formula	space group	system	method	harmonic average of the effective mass of holes over crystal directions [m0]
NaAsNBr	#160	on the lattice of NaAsNCl	r2SCAN	0.631